Computed values

| compound | case | method | remark | result |
|---|---|---|---|---|
| Co diffusion along the (10-11)[1-210] symmetric tilt grain boundary in hcp Ru | - | r²SCAN | this method missed its lab check | Q along [1-210] (formation + migration) 3.92 eV; Q along [10-1-2] (formation + migration) 4.51 eV; activation energy in the easiest direction minus the bulk value -0.88 eV; Q$_{gb}$ − Q$_v$ + E$_{seg}$ (minimum over directions, E$_{seg}$ < 0 for segregation) -1.30 eV |
| Al migration along the N-terminated Ir(111)/TiN(111) coincidence interface | matched at 16:13 surface cells, rotated by 13.9°, TiN strained by 0.8% and 0.8% | PBEsol | the same calculation in r2SCAN missed its lab check; an idealized interface | Q along [-101] (formation + migration) 1.60 eV; Q along [1-21] (formation + migration) 1.60 eV; activation energy in the easiest direction minus the bulk value -2.85 eV; Q$_{gb}$ − Q$_v$ + E$_{seg}$ (minimum over directions, E$_{seg}$ < 0 for segregation) -3.93 eV |